With r²SCAN+rVV10, we obtain for TiSi₂(010) [Cmcm]/rhombohedral GaF₃(01-12) a shortest interatomic distance across the interface of 1.86 Å and an interface dipole potential of -3.76 eV.
Calculations on hexagonal Ru₇B₃(11-20)/tetragonal ZnF₂(100) with r²SCAN+rVV10 yield a shortest interatomic distance across the interface of 1.47 Å and an interface dipole potential of -1.34 eV.